First-principles data

Compound	Theory	Remark	Result
a single Sn adatom on bare α-Al2O3(0001)	transition-state theory on PBEsol with r2SCAN+rVV10's prefactor	the same calculation in r2SCAN+rVV10 missed its lab check on barriers	rate per path of hopping in the easiest direction (25 °C) 480000 s⁻¹; rate per path of hopping in the easiest direction (100 °C) 9.6e+06 s⁻¹; rate per path of hopping in the easiest direction (250 °C) 2.9e+08 s⁻¹; rate per path of hopping in the easiest direction (400 °C) 1.9e+09 s⁻¹
isolated Mo adatom on Al(111) under 3% biaxial tensile strain	transition-state theory on RPBE with r2SCAN+rVV10's prefactor	not checked against measurements; functionals disagree on its spin	rate per path of hopping in the easiest direction (25 °C) 24 s⁻¹; rate per path of hopping in the easiest direction (100 °C) 5100 s⁻¹; rate per path of hopping in the easiest direction (250 °C) 2.3e+06 s⁻¹; rate per path of hopping in the easiest direction (400 °C) 7e+07 s⁻¹
a single In adatom on Pt(100)	transition-state theory on RPBE with r2SCAN+rVV10's prefactor	the same calculation in r2SCAN+rVV10 missed its lab check on barriers	rate per path of hopping in the easiest direction (25 °C) 30000 s⁻¹; rate per path of hopping in the easiest direction (100 °C) 1.3e+06 s⁻¹; rate per path of hopping in the easiest direction (250 °C) 9.6e+07 s⁻¹; rate per path of hopping in the easiest direction (400 °C) 1.1e+09 s⁻¹
single Cl atom adsorbed on monolayer 1T-PtSe2	transition-state theory on r2SCAN+rVV10	this method missed its lab check on barriers; may depend on the cell and k-mesh	rate per path of hopping in the easiest direction (25 °C) 3.3e+07 s⁻¹; rate per path of hopping in the easiest direction (100 °C) 3.1e+08 s⁻¹; rate per path of hopping in the easiest direction (250 °C) 4e+09 s⁻¹; rate per path of hopping in the easiest direction (400 °C) 1.6e+10 s⁻¹
a single Ni adatom on Zn(0001)	transition-state theory on PBEsol	the same calculation in r2SCAN+rVV10 missed its lab check on barriers; the adatom is partly embedded, or the surface buckles under it; the prefactor is assumed, and may be tenfold off; only a scale, as the barrier is under 3 kT	rate per path of hopping in the easiest direction (25 °C) 4.4e+12 s⁻¹; rate per path of hopping in the easiest direction (100 °C) 5.9e+12 s⁻¹; rate per path of hopping in the easiest direction (250 °C) 8.9e+12 s⁻¹; rate per path of hopping in the easiest direction (400 °C) 1.2e+13 s⁻¹
lone tungsten atom on ruthenium (0001) carrying 25% of a monolayer of nitrogen	transition-state theory on r2SCAN+rVV10 with PBEsol's prefactor	not checked against measurements; the slab's magnetism may be an artefact; the added element's arrangement is assumed	rate per path of hopping in the easiest direction (25 °C) 0.059 s⁻¹; rate per path of hopping in the easiest direction (100 °C) 33 s⁻¹; rate per path of hopping in the easiest direction (250 °C) 45000 s⁻¹; rate per path of hopping in the easiest direction (400 °C) 2.5e+06 s⁻¹
a single S adatom on bare TiC(100)	transition-state theory on rev-vdW-DF2 with r2SCAN+rVV10's prefactor	the same calculation in r2SCAN+rVV10 missed its lab check on barriers	rate per path of hopping in the easiest direction (25 °C) 0.91 s⁻¹; rate per path of hopping in the easiest direction (100 °C) 220 s⁻¹; rate per path of hopping in the easiest direction (250 °C) 120000 s⁻¹; rate per path of hopping in the easiest direction (400 °C) 3.7e+06 s⁻¹
a single Ge adatom on bare α-quartz SiO2(0001), closed by siloxane bridges	transition-state theory on HSE06//r2SCAN+rVV10 with r2SCAN+rVV10's prefactor	the same calculation in r2SCAN+rVV10 missed its lab check on barriers; only a scale, as the barrier is under 3 kT	rate per path of hopping in the easiest direction (250 °C) 2.4e+11 s⁻¹; rate per path of hopping in the easiest direction (400 °C) 4.1e+11 s⁻¹
one Ga adatom on Si(111):F (one F on each surface Si)	transition-state theory on rev-vdW-DF2 with r2SCAN+rVV10's prefactor	the same calculation in r2SCAN+rVV10 missed its lab check on barriers; an idealized termination; only a scale, as the barrier is under 3 kT	rate per path of hopping in the easiest direction (100 °C) 7.2e+10 s⁻¹; rate per path of hopping in the easiest direction (250 °C) 1.7e+11 s⁻¹; rate per path of hopping in the easiest direction (400 °C) 2.7e+11 s⁻¹
Pb monomer on monolayer MoTe2	transition-state theory on rev-vdW-DF2	the same calculation in r2SCAN+rVV10 missed its lab check on barriers; the prefactor is assumed, and may be tenfold off; only a scale, as the barrier is under 3 kT	rate per path of hopping in the easiest direction (100 °C) 4.9e+11 s⁻¹; rate per path of hopping in the easiest direction (250 °C) 1.5e+12 s⁻¹; rate per path of hopping in the easiest direction (400 °C) 3e+12 s⁻¹
isolated Cl adatom on Au(111)	transition-state theory on RPBE with r2SCAN+rVV10's prefactor	the same calculation in r2SCAN+rVV10 missed its lab check on barriers; only a scale, as the barrier is under 3 kT	rate per path of hopping in the easiest direction (25 °C) 4e+11 s⁻¹; rate per path of hopping in the easiest direction (100 °C) 5.6e+11 s⁻¹; rate per path of hopping in the easiest direction (250 °C) 8e+11 s⁻¹; rate per path of hopping in the easiest direction (400 °C) 9.8e+11 s⁻¹
a single P adatom on monolayer 1T-SnS2	transition-state theory on r2SCAN+rVV10	this method missed its lab check on barriers; may depend on the cell and k-mesh	rate per path of hopping in the easiest direction (25 °C) 1.3e+08 s⁻¹; rate per path of hopping in the easiest direction (100 °C) 1.3e+09 s⁻¹; rate per path of hopping in the easiest direction (250 °C) 1.7e+10 s⁻¹; rate per path of hopping in the easiest direction (400 °C) 7.1e+10 s⁻¹
isolated Ag adatom on Ta(110) under 3% biaxial tensile strain	transition-state theory on RPBE with r2SCAN+rVV10's prefactor	not checked against measurements	rate per path of hopping in the easiest direction (25 °C) 7.1e+07 s⁻¹; rate per path of hopping in the easiest direction (100 °C) 4.8e+08 s⁻¹; rate per path of hopping in the easiest direction (250 °C) 4.2e+09 s⁻¹; rate per path of hopping in the easiest direction (400 °C) 1.4e+10 s⁻¹
single Ta adatom on bare CoSi2(111), ending in a Si-Co-Si trilayer	transition-state theory on RPBE with r2SCAN+rVV10's prefactor	the same calculation in r2SCAN+rVV10 missed its lab check on barriers	rate per path of hopping in the easiest direction (25 °C) 1.8e-27 s⁻¹; rate per path of hopping in the easiest direction (100 °C) 1.5e-19 s⁻¹; rate per path of hopping in the easiest direction (250 °C) 1.6e-10 s⁻¹; rate per path of hopping in the easiest direction (400 °C) 1.7e-05 s⁻¹
isolated Mg adatom on W(110)	transition-state theory on RPBE with r2SCAN+rVV10's prefactor	the same calculation in r2SCAN+rVV10 missed its lab check on barriers	rate per path of hopping in the easiest direction (25 °C) 5.6e+08 s⁻¹; rate per path of hopping in the easiest direction (100 °C) 3.2e+09 s⁻¹; rate per path of hopping in the easiest direction (250 °C) 2.3e+10 s⁻¹; rate per path of hopping in the easiest direction (400 °C) 6.9e+10 s⁻¹
single Cu adatom on the Mo_0.75Au_0.25 top layer of Mo(110)	transition-state theory on RPBE	not checked against measurements; the added element's arrangement is assumed; the prefactor is assumed, and may be tenfold off	rate per path of hopping in the easiest direction (25 °C) 18000 s⁻¹; rate per path of hopping in the easiest direction (100 °C) 1.2e+06 s⁻¹; rate per path of hopping in the easiest direction (250 °C) 1.5e+08 s⁻¹; rate per path of hopping in the easiest direction (400 °C) 2.3e+09 s⁻¹
isolated Ti adatom on Cu(100) under 1.5% biaxial tensile strain	transition-state theory on RPBE with r2SCAN+rVV10's prefactor	not checked against measurements	rate per path of hopping in the easiest direction (25 °C) 65000 s⁻¹; rate per path of hopping in the easiest direction (100 °C) 2.3e+06 s⁻¹; rate per path of hopping in the easiest direction (250 °C) 1.4e+08 s⁻¹; rate per path of hopping in the easiest direction (400 °C) 1.3e+09 s⁻¹
isolated F adatom on Nb(100)	transition-state theory on RPBE with r2SCAN+rVV10's prefactor	the same calculation in r2SCAN+rVV10 missed its lab check on barriers; only a scale, as the barrier is under 3 kT	rate per path of hopping in the easiest direction (400 °C) 7.6e+11 s⁻¹
Ir/graphene (single adatom) at 1.5% biaxial tension	transition-state theory on rev-vdW-DF2 with r2SCAN+rVV10's prefactor	the same calculation in r2SCAN+rVV10 missed its lab check on barriers; only a scale, as the barrier is under 3 kT	rate per path of hopping in the easiest direction (25 °C) 6.6e+11 s⁻¹; rate per path of hopping in the easiest direction (100 °C) 7.4e+11 s⁻¹; rate per path of hopping in the easiest direction (250 °C) 8.4e+11 s⁻¹; rate per path of hopping in the easiest direction (400 °C) 9.1e+11 s⁻¹
isolated Rh adatom on Os(0001)	transition-state theory on PBEsol with r2SCAN+rVV10's prefactor	the same calculation in r2SCAN+rVV10 missed its lab check on barriers	rate per path of hopping in the easiest direction (25 °C) 16000 s⁻¹; rate per path of hopping in the easiest direction (100 °C) 760000 s⁻¹; rate per path of hopping in the easiest direction (250 °C) 6.3e+07 s⁻¹; rate per path of hopping in the easiest direction (400 °C) 7.3e+08 s⁻¹
isolated Co adatom on clean β-Si3N4(0001)	transition-state theory on r2SCAN+rVV10	this method missed its lab check on barriers; the adatom is metastable, as it's lower once it enters or rearranges the surface; assumes that the spin changes freely along the path; the surface is metastable, as it has a lower form	rate per path of hopping in the easiest direction (25 °C) 4.4e-09 s⁻¹; rate per path of hopping in the easiest direction (100 °C) 7.3e-05 s⁻¹; rate per path of hopping in the easiest direction (250 °C) 4.7 s⁻¹; rate per path of hopping in the easiest direction (400 °C) 2200 s⁻¹
lone In adatom on W-terminated WC(0001) with nothing else adsorbed	transition-state theory on RPBE with r2SCAN+rVV10's prefactor	the same calculation in r2SCAN+rVV10 missed its lab check on barriers; only a scale, as the barrier is under 3 kT	rate per path of hopping in the easiest direction (25 °C) 4.5e+11 s⁻¹; rate per path of hopping in the easiest direction (100 °C) 6.1e+11 s⁻¹; rate per path of hopping in the easiest direction (250 °C) 8.6e+11 s⁻¹; rate per path of hopping in the easiest direction (400 °C) 1e+12 s⁻¹
single Pb adatom on clean GaN(10-10)	transition-state theory on r2SCAN+rVV10	this method missed its lab check on barriers; assumes that the spin changes freely along the path; the prefactor is assumed, and may be tenfold off	rate per path of hopping in the easiest direction (25 °C) 630000 s⁻¹; rate per path of hopping in the easiest direction (100 °C) 1.3e+07 s⁻¹; rate per path of hopping in the easiest direction (250 °C) 4e+08 s⁻¹; rate per path of hopping in the easiest direction (400 °C) 2.7e+09 s⁻¹
isolated Mn adatom on Ag(110)	transition-state theory on r2SCAN+rVV10	this method missed its lab check on barriers	rate per path of hopping in the easiest direction (25 °C) 2e+09 s⁻¹; rate per path of hopping in the easiest direction (100 °C) 8e+09 s⁻¹; rate per path of hopping in the easiest direction (250 °C) 3.8e+10 s⁻¹; rate per path of hopping in the easiest direction (400 °C) 9e+10 s⁻¹
a single Ni adatom on Pd(111)	transition-state theory on r2SCAN+rVV10 with PBEsol's prefactor	this method missed its lab check on barriers; the slab's magnetism may be an artefact	rate per path of hopping in the easiest direction (25 °C) 3.4e+09 s⁻¹; rate per path of hopping in the easiest direction (100 °C) 1.3e+10 s⁻¹; rate per path of hopping in the easiest direction (250 °C) 6.1e+10 s⁻¹
isolated Si adatom on Fe(100)	transition-state theory on RPBE	the same calculation in r2SCAN+rVV10 missed its lab check on barriers	rate per path of hopping in the easiest direction (25 °C) 0.00054 s⁻¹; rate per path of hopping in the easiest direction (100 °C) 0.91 s⁻¹; rate per path of hopping in the easiest direction (250 °C) 4300 s⁻¹; rate per path of hopping in the easiest direction (400 °C) 470000 s⁻¹
isolated Ta adatom on Rh(111)	transition-state theory on RPBE with PBEsol's prefactor	the same calculation in r2SCAN+rVV10 missed its lab check on barriers	rate per path of hopping in the easiest direction (25 °C) 720000 s⁻¹; rate per path of hopping in the easiest direction (100 °C) 1.5e+07 s⁻¹; rate per path of hopping in the easiest direction (250 °C) 4.5e+08 s⁻¹; rate per path of hopping in the easiest direction (400 °C) 3e+09 s⁻¹
single S atom adsorbed on monolayer 1T-HfS2	transition-state theory on HSE06//r2SCAN+rVV10 with r2SCAN+rVV10's prefactor	the same calculation in r2SCAN+rVV10 missed its lab check on barriers	rate per path of hopping in the easiest direction (25 °C) 49 s⁻¹; rate per path of hopping in the easiest direction (100 °C) 9300 s⁻¹; rate per path of hopping in the easiest direction (250 °C) 3.7e+06 s⁻¹; rate per path of hopping in the easiest direction (400 °C) 1e+08 s⁻¹
a single Ge adatom on bare MgO(100)	transition-state theory on r2SCAN+rVV10	this method missed its lab check on barriers; assumes that the spin changes freely along the path	rate per path of hopping in the easiest direction (25 °C) 0.011 s⁻¹; rate per path of hopping in the easiest direction (100 °C) 7.0 s⁻¹; rate per path of hopping in the easiest direction (250 °C) 11000 s⁻¹; rate per path of hopping in the easiest direction (400 °C) 660000 s⁻¹
single Ge atom adsorbed on TiN(111) with a monolayer of NH in the positions the next N layer would occupy	transition-state theory on rev-vdW-DF2 with r2SCAN+rVV10's prefactor	the same calculation in r2SCAN+rVV10 missed its lab check on barriers; an idealized termination	rate per path of hopping in the easiest direction (25 °C) 2400 s⁻¹; rate per path of hopping in the easiest direction (100 °C) 180000 s⁻¹; rate per path of hopping in the easiest direction (250 °C) 2.4e+07 s⁻¹; rate per path of hopping in the easiest direction (400 °C) 3.6e+08 s⁻¹
Re/θ-TaN(0001) (single adatom, clean Ta-terminated surface)	transition-state theory on RPBE with rev-vdW-DF2's prefactor	the same calculation in r2SCAN+rVV10 missed its lab check on barriers	rate per path of hopping in the easiest direction (25 °C) 2.2e+06 s⁻¹; rate per path of hopping in the easiest direction (100 °C) 3.5e+07 s⁻¹; rate per path of hopping in the easiest direction (250 °C) 8.1e+08 s⁻¹; rate per path of hopping in the easiest direction (400 °C) 4.6e+09 s⁻¹
single Sn atom adsorbed on monolayer 1T-ZrS2	transition-state theory on rev-vdW-DF2 with r2SCAN+rVV10's prefactor	the same calculation in r2SCAN+rVV10 missed its lab check on barriers	rate per path of hopping in the easiest direction (25 °C) 190000 s⁻¹; rate per path of hopping in the easiest direction (100 °C) 5.1e+06 s⁻¹; rate per path of hopping in the easiest direction (250 °C) 2.2e+08 s⁻¹; rate per path of hopping in the easiest direction (400 °C) 1.7e+09 s⁻¹